[DFT-PBEsol] GaN in the NaCl (B1) structure containing 8.33% calcium and 4.17% niobium on the metal sites, stress-free, one quasi-random Ga42Ca4Nb2N48 cell (remark: the same calculation in r2SCAN+rVV10 missed its lab check): energy above the wurtzite phase = 647.3 meV per formula unit
[DFT-PBEsol] rock salt Al0.67Sc0.33N with Ca on 4.17% of the cation sites and Hf on 4.17% of the cation sites, stress-free, one quasi-random Al28Sc16Hf2Ca2N48 cell (remark: the same calculation in r2SCAN+rVV10 missed its lab check): energy above the wurtzite phase = 19.1 meV per formula unit
[DFT-PBEsol] vacancy-compensated Sc-doped zinc-blende ZnO (Sc on 8.33% and vacancies on 4.17% of cation sites), stress-free, one quasi-random Zn42Sc4O48 cell (remark: not checked against measurements): energy above the wurtzite phase = 11.2 meV per formula unit
[HSE06 on r²SCAN+rVV10 geometries] halite-type ZnO with cobalt replacing 8.33% of the host cations, stress-free, one quasi-random Zn44Co4O48 cell (remark: the same calculation in r2SCAN+rVV10 missed its lab check; a structure has almost no gap, so the k-mesh may be too coarse): energy above the wurtzite phase = 247.4 meV per formula unit
[r²SCAN+rVV10] zinc-blende-type Al0.75Sc0.25N alloyed with Ca and Ti at cation fractions of 8.33% and 8.33%, respectively, stress-free, one quasi-random Al28Sc12Ti4Ca4N48 cell (remark: not checked against measurements): energy above the wurtzite phase = 125.7 meV per formula unit
[r²SCAN+rVV10] rock salt Al0.75Sc0.25N with As on 8.33% of the anion sites, stress-free, one quasi-random Al36Sc12N44As4 cell (remark: this method missed its lab check): energy above the wurtzite phase = 307.2 meV per formula unit
[HSE06 on r²SCAN+rVV10 geometries] layered hexagonal AlN co-doped with 12.5 cat% Zn and 12.5 cat% Sn, held flat, stress-free, one quasi-random Al36Zn6Sn6N48 cell (remark: not checked against measurements): energy above the wurtzite phase = 271.1 meV per formula unit
[DFT (LDA)] layered hexagonal (held flat) AlN with Be on 16.7% of the cation sites and Ge on 16.7% of the cation sites, stress-free, one quasi-random Al32Be8Ge8N48 cell (remark: not checked against measurements): energy above the wurtzite phase = 295.5 meV per formula unit
[DFT-PBEsol] layered hexagonal polymorph of Zn0.67Mg0.33O (kept unbuckled) with sodium on 8.33% of the metal sites and 4.17% of the oxygen sites vacant for charge balance, stress-free, one quasi-random Zn28Mg16Na4O46 cell (remark: not checked against measurements): energy above the wurtzite phase = 47.5 meV per formula unit
[HSE06 on r²SCAN+rVV10 geometries] zinc blende Al0.75Sc0.25N with Zn on 2.08% of the cation sites and Hf on 2.08% of the cation sites, stress-free, one quasi-random Al34Sc12HfZnN48 cell (remark: not checked against measurements): energy above the wurtzite phase = 110.2 meV per formula unit
[r²SCAN+rVV10] zinc-blende-type GaN alloyed with Be and Ti at cation fractions of 16.7% and 16.7%, respectively, stress-free, one quasi-random Ga32Be8Ti8N48 cell (remark: not checked against measurements): energy above the wurtzite phase = 6.1 meV per formula unit
[HSE06 on r²SCAN+rVV10 geometries] GaN in the NaCl (B1) structure containing 2.08% lithium and 4.17% titanium on the metal sites, stress-free, one quasi-random Ga45Ti2LiN48 cell (remark: the same calculation in r2SCAN+rVV10 missed its lab check): energy above the wurtzite phase = 846.5 meV per formula unit